Computed values

Q: What does DFT-r2SCAN give for a N atom occupying an O lattice site in ZnGaInO4 in P2/m (row-ordered Ga/Zn, charge state -1, Cs symmetry)?
A: The average distance between the defect N atom and 2 neighboring Ga atoms is 1.874 angstrom and the net spin magnetic moment is 0 Bohr magnetons.